Calculated properties

At the r²SCAN level, tetragonal Y2CrPt4Ge3 (P-4m2, #115) shows a Fermi-level density of states of 0.61 per eV per atom.
At the r²SCAN+U level, monoclinic BiCu2O3 (C2/m, #12) shows an O 2p orbital occupancy per atom of 5.1 and an EF-referenced center of mass of the occupied O 2p partial DOS of -4.05 eV.
At the r²SCAN+U level, monoclinic BaCo2(PO4)2·H2O (C2, #5) shows a total magnetic moment per atom of 0.00 Bohr magnetons per atom.
At the r²SCAN+rVV10 level, Y8Bi3Sb3 (C2) shows a theoretical band gap including spin-orbit coupling of 0.00 eV.
According to r²SCAN+rVV10 shifted to the HSE06 gap, triclinic NbOTe4Cl4 (P-1, #2) has a theoretical excess of the optical onset over the energy gap of 0.05 eV, a direct optical absorption onset E_onset at 10 μm⁻¹ of 1.85 eV, a 589 nm absorption coefficient due to k-conserving transitions of 16 per μm and a photovoltaic efficiency limit of a 0.5 μm film from direct optical transitions of 31.4 %.
According to r²SCAN+rVV10, monoclinic Rb2VSe2S (C2/m, #12) has an energy above the convex hull of 5 meV per atom, an E_coh per atom of 3.82 eV atom⁻¹ and a mass density of 3.59 g/cm³.
According to HSE, TiTa3S6 (P6322) has a theoretical E_gap of 0.08 eV.
According to r²SCAN+U+rVV10, Tl2SrMnCl6 (R-3) has an abs(CQ) for Cl of 9.52 MHz and a highest zero-field quadrupole resonance frequency of the Cl nuclei of 4.77 MHz.
According to r²SCAN, Cu4Ga3 (R-3) has a mean net atomic charge of Cu from Bader analysis of -0.13 e and a mean net atomic charge of Ga from Bader analysis of 0.18 e.
According to r²SCAN, monoclinic Sc2PdGe3 (Cm, #8) has a Fermi-level density of states of 0.54 per eV per atom.
According to r²SCAN+U+rVV10, trigonal Cs3TlMn2Cl9 (P-3m1, #164) has a Fermi-level density of states of 0.11 per eV per atom.
At the r²SCAN+SOC level, CuMgFeF6 (P42nm) shows a m_orb(Cu) for M ∥ c of 0.072 μB, a m_orb(Fe) for M ∥ c of 0.039 μB, a Cu orbital moment for magnetization along the a axis of 0.043 μB and a Fe orbital moment for magnetization along the a axis of 0.036 μB.